DFT results

- α-cristobalite SiO2(101) with 4.9 single silanols per nm², surface O atom (bonded to H and Si, and to Al of the adsorbate; 0.2 Å above the adsorbate-free surface's top heavy atom) beside intact adsorbed Al(tBu)3, coverage 0.61 per nm²: r2SCAN+rVV10 bond length O-H 0.98 Å, bond length O-Si 1.66 Å, bond length O-Al (to the adsorbate) 2.03 Å
- 4H-SiC(0001), with one OH on each top Si atom, surface O atom (bonded to H and Si, and to Zr of the adsorbate; donating an H bond to O; 0.1 Å above the adsorbate-free surface's top heavy atom) beside intact adsorbed Zr(NMe2)4, coverage 1.02 per nm²: r2SCAN+rVV10 (remark: an idealized termination; at best metastable, as a reacted form is lower) bond length O-H 0.99 Å, bond length O-Si 1.69 Å, bond length O-Zr (to the adsorbate) 2.57 Å, hydrogen-bond length from H to its acceptor (donated to O) 1.84 Å
- adsorbate-free (100) surface of Si₀.₅Ge₀.₅ with p(2×2)-ordered tilted dimers, O atom (bonded to H and C) of intact adsorbed HCOOH, coverage = 0.82/nm2: r2SCAN+rVV10 (remark: one random arrangement of the alloy) bond length O-H 1.05 Å, bond length O-C 1.28 Å, height above the adsorbate-free surface's top heavy atom 2.5 Å
- hydroxylated (0001) slab of wurtzite ZnO (bridging OH: 5.6 nm⁻²), surface O atom (bonded to H and Zn, and to In of the adsorbate; donating an H bond to O; 0.5 Å above the adsorbate-free surface's top heavy atom) beside the adsorbed product of the step O-H* + InEt3 → O-InEt2* + C2H6, coverage = 0.92/nm2: r2SCAN+rVV10 (remark: the slab has an unscreened polarization field; the product may have lower forms) bond length O-H 0.97 Å, bond length O-Zn 1.97 Å, bond length O-In (to the adsorbate) 2.18 Å, hydrogen-bond length from H to its acceptor (donated to O) 2.05 Å
- bare β-Ga₂O₃ (010) surface, surface O atom (bonded to H and 2 Ga; level with the adsorbate-free surface's top heavy atom) beside reacted HBr (split into Br (on Ga) and H (on O)), coverage = 0.73/nm2: r2SCAN+rVV10 (remark: the surface is metastable, as it has a lower form; other products may be lower) bond length O-H 0.96 Å, shortest bond length O-Ga 1.87 Å, longest bond length O-Ga 2.03 Å